Al1 As1 [F-43m, cubic] (biaxial tension, εxx = εyy, σzz = 0, z ⊥ (111)) was studied in DFT (r2SCAN), where its strain along the plane normal under 24% biaxial strain equals -7.6 % and its strain along the plane normal under 26% biaxial strain equals -8.1 %.